r²SCAN predicts that an In atom (neighbours O at 2.11, 2.13, 2.15 and 2.19 Å; H at 1.83 Å; nearest metal Ga at 3.09 Å; 1.83 Å from the defect) at an O vacancy holding one H (charge +1; as H on metal; the missing O was bonded to 1 In and 3 Ga; nearest metals Ga at 2.1 Å, Ga at 2.1 Å, In at 2.2 Å, Ga at 2.4 Å and Ga at 3.2 Å) in amorphous InGaO_x (In/Ga = 1/2) (remark: not checked against measurements; a learned potential made the glass; without the cell's charged background, about 0.2 eV higher per unit of positive charge; with the core hole its sign may differ) has an initial-state In 1s binding-energy shift (relative to its element's mean in the defect-free film) of 0.38 eV and an initial-state In 1s binding-energy shift (relative to the same atom without the defect) of 0.06 eV. r²SCAN predicts that an In atom (bonded to 5 O; to 6 O without the defect; 2.56 Å from the defect) at an O vacancy (charge 0; the missing O was bonded to 4 In; nearest metals In at 1.9 Å, In at 2.0 Å, In at 2.6 Å, In at 2.6 Å and In at 3.6 Å) in amorphous In-Ga-Zn-O (In:Ga:Zn = 3:1:1) (remark: not checked against measurements; a learned potential made the glass; with the core hole its sign may differ) has an initial-state In 1s binding-energy shift (relative to its element's mean in the defect-free film) of 0.21 eV and an initial-state In 1s binding-energy shift (relative to the same atom without the defect) of 0.18 eV. r²SCAN predicts that an In atom (bonded to 6 O; 3.95 Å from the defect) at an O vacancy holding two H (charge 0; as two H on metals; the missing O was bonded to 3 In and 1 Ga; nearest metals Ga at 1.9 Å, In at 2.3 Å, In at 2.3 Å, In at 2.4 Å and In at 3.5 Å) in amorphous In-Ga-Zn-O (In:Ga:Zn = 5:1:3) (remark: not checked against measurements; a learned potential made the glass; with the core hole its sign may differ) has an initial-state In 1s binding-energy shift (relative to its element's mean in the defect-free film) of 0.22 eV and an initial-state In 1s binding-energy shift (relative to the same atom without the defect) of 0.32 eV. r²SCAN predicts that an In atom (bonded to 6 O; 3.34 Å from the defect) at interstitial H (charge -1; as a hydroxyl; nearest metals In at 2.6 Å, In at 2.7 Å, In at 2.8 Å, In at 2.9 Å and In at 2.9 Å) in In$_{2}$O$_{3}$ with an amorphous structure (remark: not checked against measurements; a learned potential made the glass; it may ionize in a larger cell; metals trap two of the electrons, and in HSE06 such forms are almost never as stable as charge +1; includes a lasting rearrangement of the glass; without the cell's charged background, about 0.2 eV higher per unit of positive charge; with the core hole its sign may differ) has an initial-state In 1s binding-energy shift (relative to its element's mean in the defect-free film) of -0.02 eV and an initial-state In 1s binding-energy shift (relative to the same atom without the defect) of 0.09 eV.